Calculated properties

Crystal  Case  Functional  Remark  Result
amorphous HfO2 with 6.7 OH/nm²  reaction O-H* + HfCp(NMe2)3 → O-Hf(C5H5)(NMe2)2* + HNMe2 (HfCp(NMe2)3 = (cyclopentadienyl)tris(dimethylamido)hafnium) at a full inhibitor layer of trimethoxy(phenyl)silane (bound by SiPh(OMe)3 + H* → SiC8H11O2* + CH4O; 2.5 per nm²), 1.19 nm² supercell, gas pressure 10 Pa  transition-state theory on r2SCAN+rVV10  not checked against measurements; a structure isn't fully relaxed; from a constrained structure, not a true saddle; one patch of a glass that a learned potential made; the final products' energy is unknown; with estimated vibrations  log10 of the site-normalised net rate (s⁻¹) at 150 °C, parallel reactions not considered -67.9; log10 of the site-normalised net rate (s⁻¹) at 250 °C, parallel reactions not considered -56.3; log10 of the site-normalised net rate (s⁻¹) at 350 °C, parallel reactions not considered -48.4
hydroxylated monoclinic ZrO2(-111), with 4.5 bridging OH per nm², carrying the product of Ru(C6H6)(chd) → Ru(C6H6)* + chd  reaction Ru(C6H6)* + H2 → RuH(C6H6·H)*, 1.33 nm² supercell, gas pressure 10 Pa  transition-state theory on optB88-vdW//r2SCAN+rVV10  not checked against measurements; a lower path may exist; the path runs on past a lower product; the product can fall back, so it assumes a further step that takes 1 s; with estimated vibrations  log10 of the site-normalised net rate (s⁻¹) at 150 °C, parallel reactions not considered -11.9; log10 of the site-normalised net rate (s⁻¹) at 250 °C, parallel reactions not considered -11.8; log10 of the site-normalised net rate (s⁻¹) at 350 °C, parallel reactions not considered -11.7; log10 of the site-normalised net rate (s⁻¹) at 450 °C, parallel reactions not considered -11.7
clean cobalt (0001) surface  reaction CCTBA → Co2(CO)5(C6H10)* + CO* (CCTBA = dicobalt hexacarbonyl tert-butylacetylene), 1.47 nm² supercell, gas pressure 10 Pa  transition-state theory on r2SCAN+rVV10  this method missed its lab check on sticking probabilities; from a constrained structure, not a true saddle; the product can fall back, so it assumes a further step that takes 1 s; with estimated vibrations  log10 of the site-normalised net rate (s⁻¹) at 150 °C, parallel reactions not considered -2.7; log10 of the site-normalised net rate (s⁻¹) at 250 °C, parallel reactions not considered -2.0; log10 of the site-normalised net rate (s⁻¹) at 350 °C, parallel reactions not considered -1.4; log10 of the site-normalised net rate (s⁻¹) at 450 °C, parallel reactions not considered -1.0
amorphous Si3N4 with 4.3 NH2 and 4.3 NH per nm²  reaction Mo(CO)6 → MoC6O6(NH2)* (in which the surface's Si-N bond parts, with what it took from the surface in brackets) at a full inhibitor layer of octylphosphonic acid (bound by OctPO3H2 + NH2* → PC8H18O3* + NH3; 4.3 per nm²), less one molecule per cell,, 1.16 nm² cell, gas at 10 Pa  transition-state theory on ωB97M-V//r2SCAN+rVV10  not checked against measurements; from a constrained structure, not a true saddle; its edge-sharing tetrahedra may be unusually reactive; one patch of a glass that a learned potential made; the final products' energy is unknown; the reference layer relaxed to a lower form; the slab has a lower form; with estimated vibrations  log10 of the site-normalised net rate (s⁻¹) at 150 °C, parallel reactions not considered -49.0; log10 of the site-normalised net rate (s⁻¹) at 250 °C, parallel reactions not considered -39.7; log10 of the site-normalised net rate (s⁻¹) at 350 °C, parallel reactions not considered -33.3
clean TiN(100) surface  reaction [C6H4N3]* + Mo(CO)6 → [C6H4N3]Mo(CO)5* + CO at a full inhibitor layer of benzotriazole (bound by benzotriazole → C6H4N3* + ½ H2; 5.0 per nm²), 1.78 nm² supercell, gas pressure 10 Pa  transition-state theory on optB88-vdW//r2SCAN+rVV10  not checked against measurements; from a constrained structure, not a true saddle; the final products' energy is unknown; with estimated vibrations  log10 of the site-normalised net rate (s⁻¹) at 150 °C, parallel reactions not considered -75.3; log10 of the site-normalised net rate (s⁻¹) at 250 °C, parallel reactions not considered -61.3; log10 of the site-normalised net rate (s⁻¹) at 350 °C, parallel reactions not considered -51.7
clean ruthenium (0001) surface  reaction Al(iBu)3 → Al(iBu)2* + iBu* (Al(iBu)3 = triisobutylaluminium) at a full inhibitor layer of butanethiol (bound by BuSH → C4H9S* + ½ H2; 5.7 per nm²), 1.57 nm² supercell, gas pressure 10 Pa  transition-state theory on r2SCAN+rVV10  not checked against measurements; a surface atom is drawn up, over an unknown barrier; from a constrained structure, not a true saddle; the final products' energy is unknown; the top may be a constrained point on the way into the layer; with estimated vibrations  log10 of the site-normalised net rate (s⁻¹) at 150 °C, parallel reactions not considered -83.5; log10 of the site-normalised net rate (s⁻¹) at 250 °C, parallel reactions not considered -68.0; log10 of the site-normalised net rate (s⁻¹) at 350 °C, parallel reactions not considered -57.5
Si(100)-(2×1), with one H on each dimer atom, carrying the product of Si-H* + Ru(EtCp)(dmpd) → Si-Ru(EtCp)* + Hdmpd  reaction Ru(EtCp)* + H2 → RuH* + EtCpH, 1.18 nm² cell, gas at 10 Pa  transition-state theory on rev-vdW-DF2//r2SCAN+rVV10  not checked against measurements; other bonds change too; the product can fall back, so it assumes a further step that takes 1 s; the reference surface relaxed to a lower form; the saddle may be that of another motion  log10 of the site-normalised net rate (s⁻¹) at 150 °C, parallel reactions not considered -3.7; log10 of the site-normalised net rate (s⁻¹) at 250 °C, parallel reactions not considered -3.0; log10 of the site-normalised net rate (s⁻¹) at 350 °C, parallel reactions not considered -2.6; log10 of the site-normalised net rate (s⁻¹) at 450 °C, parallel reactions not considered -1.2
amorphous SiO2 with 4.1 OH/nm²  reaction O-H* + Ir(MeCp)(chd) → O-Ir(chd)* + MeCpH (Ir(MeCp)(chd) = (1,3-cyclohexadiene)(methylcyclopentadienyl)iridium) at a full inhibitor layer of (dimethylamino)trimethylsilane (bound by SiMe3(NMe2) + H* → SiC3H9* + C2H7N; 2.8 per nm²), less one molecule per cell,, 1.45 nm² supercell, gas pressure 10 Pa  transition-state theory on ωB97M-V//r2SCAN+rVV10  not checked against measurements; one patch of a glass that a learned potential made; the slab has a lower form; with estimated vibrations  log10 of the site-normalised net rate (s⁻¹) at 150 °C, parallel reactions not considered -18.0; log10 of the site-normalised net rate (s⁻¹) at 250 °C, parallel reactions not considered -14.8; log10 of the site-normalised net rate (s⁻¹) at 350 °C, parallel reactions not considered -12.5